Computed values

According to HSE06, tetragonal Ag1 In1 Mn2 Te4 (I-42m, No. 121) (ε_biax = +1.5% in the (001) plane) has a lattice constant a of 6.565 angstrom, a c of 12.46 angstrom, a density of 5.212 g cm⁻³, a mean NN distance of 2.783 angstrom, a shortest bond length from In to its first coordination sphere of 2.811 angstrom and a distance from In to its farthest first-shell neighbor of 2.811 angstrom.